Computed values

GGA-PBEsol gives aluminium niobate (AlNbO4) (No. 109) a lowest zone-center optical phonon frequency (negative if imaginary) of 68.21 1/cm, an average high-frequency dielectric constant of 5.256, an average linear CTE at 300 K of 6.072 ppm/K, an α⊥c(300 K) of 4.783 ppm/K, an αc at 300 K of 8.649 ppm/K and an average Grüneisen parameter at 300 K of 1.372.
r²SCAN gives Ba2ZnTe2F2 (No. 115) ([001]–[100] shear strain: +1.12%) an average distance from each atom to its closest neighbor of 2.670 Å, a minimum distance from Te to its nearest neighbors of 2.692 Å and a maximum first-shell Te–neighbour separation r_max of 2.704 Å.
r2SCAN+SOC gives Ru3ZnAl4 (No. 47) a DOS near EF (about ±0.2 eV) of 0.308 states/eV per atom.
HSE06+BSE predicts that pyrochlore-type scandium disilicate has an EB of the lowest-lying direct exciton of 0.796 eV, an energy of the first bright exciton of 5.104 eV and a n_BSE(589 nm) of 2.066. Measurements on Sc2Si2O7 (thortveitite, C2/m) find a refractive index of 1.809 (single crystal, at 589 nm, greatest principal value).
r²SCAN gives Sc3Ni2Zn (P4/mmm) a volume of 17 Å³/atom.
PET-OMat-S (machine-learned potential) predicts that TiCr2CN2 (No. 156) has a lowest zone-center optical phonon frequency (negative if imaginary) of 203.2 1/cm.
optB88-vdW predicts that AgIn3Sb2Te2 (No. 115) has an E_f of -0.2 eV/atom.
GW (G0W0@PBEsol) predicts that hcp aluminum (No. 194) (-0.8% uniaxial deformation along [0001]) has a mean magnitude of the group velocity on the Fermi surface of 14.70 10⁵ m/s.